DFT results

Within r2SCAN, a free-standing 0.44 nm thick (100) film of CoSi [P213] (8 atomic layers, both faces Co/Si-terminated and cut 0.87 Å above the next Co/Si layer) (remark: the relaxation wasn't fully converged; magnetic here, unlike the bulk, perhaps spuriously; functionals differ widely on its moments) is found to have a maximum atomic magnetic moment of 0.90 μB, a minimum atomic magnetic moment m_min (negative when opposite to the largest moment) of -0.05 μB and a net total of the atom-resolved magnetic moments (8-atom cell) of 1.62 μB.
Within PBEsol on rescaled r²SCAN geometries, a free-standing wire, 0.98 nm across and running along [110], of cubic TiN [Fm-3m] (24 atoms per unit cell, composition Ti12N12) (remark: a lower magnetic state may have been missed) is found to have a maximum atomic magnetic moment of 0.49 μB, a minimum atomic magnetic moment m_min (negative when opposite to the largest moment) of -0.49 μB and a net total of the atom-resolved magnetic moments (24-atom cell) of 0.00 μB.
Within PBEsol, a substrate-free layer, 1.84 nm thick, parallel to the (100) plane of cubic CoAl [Pm-3m] (13 atomic layers, symmetric Al termination) is found to have a maximum atomic magnetic moment of 0.51 μB, a minimum atomic magnetic moment m_min (negative when opposite to the largest moment) of 0.00 μB and a net total of the atom-resolved magnetic moments (13-atom cell) of 1.42 μB.
Within PBEsol on rescaled r²SCAN geometries, a free-standing 1.1 nm thick (100) film of Mo [Im-3m] (7 atomic layers) (remark: functionals differ widely on its moments) is found to have a maximum atomic magnetic moment of 0.00 μB.
Within r2SCAN, a free-standing wire, 0.83 nm across and running along [2-1-10], of hexagonal MoP [P-6m2] (12 atoms per unit cell, composition Mo6P6) (remark: magnetic here, unlike the bulk, perhaps spuriously; functionals differ widely on its moments) is found to have a maximum atomic magnetic moment of 0.89 μB, a minimum atomic magnetic moment m_min (negative when opposite to the largest moment) of -0.09 μB and a net total of the atom-resolved magnetic moments (12-atom cell) of 0.67 μB.
A free-standing 0.47 nm diameter [100] nanowire of TiSi2 [Fddd] (with a the shortest axis and c the longest, 6 atoms per repeat, as Ti2Si4) was studied in RPBE on rescaled r²SCAN geometries (remark: partly reconstructed from the ideal cut; another spin state competes), where its maximum atomic magnetic moment equals 1.13 μB, its minimum atomic magnetic moment m_min (negative when opposite to the largest moment) equals -0.03 μB and its net total of the atom-resolved magnetic moments (6-atom cell) equals 1.59 μB.
A free-standing wire, 0.45 nm across and running along [010], of orthorhombic Ru2Si [Pnma] (5 atoms per unit cell, composition Ru3Si2) was studied in PBEsol on rescaled r²SCAN geometries, where its maximum atomic magnetic moment equals 0.92 μB, its minimum atomic magnetic moment m_min (negative when opposite to the largest moment) equals 0.00 μB and its net total of the atom-resolved magnetic moments (5-atom cell) equals 1.26 μB.
Within PBEsol, a free-standing 1.4 nm thick (111) film of Co [Fm-3m] (7 atomic layers) is found to have a maximum atomic magnetic moment of 1.70 μB, a minimum atomic magnetic moment m_min (negative when opposite to the largest moment) of 1.60 μB and a net total of the atom-resolved magnetic moments (7-atom cell) of 11.47 μB.
A free-standing wire, 0.55 nm across and running along [100], of cubic Mo3Si [Pm-3n] (8 atoms per unit cell, composition Mo6Si2) was studied in RPBE on rescaled r²SCAN geometries, where its maximum atomic magnetic moment equals 0.63 μB, its minimum atomic magnetic moment m_min (negative when opposite to the largest moment) equals -0.08 μB and its net total of the atom-resolved magnetic moments (8-atom cell) equals 1.34 μB.
Within RPBE on rescaled r²SCAN geometries, a free-standing wire, 1.28 nm across and running along [110], of cubic W [Im-3m] (36-atom repeat unit) is found to have a maximum atomic magnetic moment of 0.07 μB, a minimum atomic magnetic moment m_min (negative when opposite to the largest moment) of -0.01 μB and a net total of the atom-resolved magnetic moments (36-atom cell) of 0.44 μB.
A free-standing 1.35 nm thick (11-20) film of Ru [P63/mmc] (10 atomic layers) was studied in PBEsol on rescaled r²SCAN geometries (remark: functionals differ widely on its moments), where its maximum atomic magnetic moment equals 0.10 μB, its minimum atomic magnetic moment m_min (negative when opposite to the largest moment) equals 0.00 μB and its net total of the atom-resolved magnetic moments (20-atom cell) equals 0.40 μB.
A substrate-free layer, 0.67 nm thick, parallel to the (110) plane of cubic Rh [Fm-3m] (5-layer slab) was studied in PBEsol on rescaled r²SCAN geometries (remark: functionals differ widely on its moments), where its maximum atomic magnetic moment equals 0.00 μB.